Simulation summary

r2SCAN+U run on Ba3Mn2O5 (C2/m, no. 12) finished: calculated density = 5.79 g/cm³
DFT-r2SCAN run on F3Mo (R-3c, no. 167) finished: calculated density = 4.47 g/cm³, atomization energy per atom = 4.66 eV per atom [experiment: density 4.64 g/cm³ (VF3 type, rhombohedral, powder, directly observed density, not X-ray)]